[ωB97M-V//ωB97X-D3(BJ)] process e⁻ + YBr2(NH2) → YBr2 + NH2⁻ (dissociative attachment, gas phase) (remark: not checked against measurements): thermochemical threshold energy at 0 K = 3.73 eV
[B2GP-PLYP-D3(BJ)//ωB97X-D3(BJ)] the gas-phase dissociative ionization e⁻ + SnH3Ph → SnH3 + Ph⁺ + 2 e⁻ (remark: not checked against measurements): thermochemical threshold energy at 0 K = 11.56 eV